DFT results

Task: estimate the LAK on r²SCAN geometries result for SiGe (F-43m) with Mn on 1.56% of the Ge sites (3.7×10²⁰ cm⁻³) (ordered alloy, periodic array of neutral dopants, at the undoped r2SCAN lattice, no spin-orbit coupling) (remark: not checked against measurements; its carriers are neither clearly free nor bound; the valence band edge is ill-defined).
Answer: theoretical mean energy of the second-lowest majority-spin impurity band in the gap (above the valence band edge) 0.39 eV, theoretical bottom of the second-lowest majority-spin impurity band in the gap (above the valence band edge) 0.19 eV, theoretical top of the second-lowest majority-spin impurity band in the gap (above the valence band edge) 0.58 eV, filling of the second-lowest majority-spin impurity band in the gap 5 %, share on Mn of the second-lowest majority-spin impurity band in the gap 25 % and share on Mn's neighbors of the second-lowest majority-spin impurity band in the gap 23 %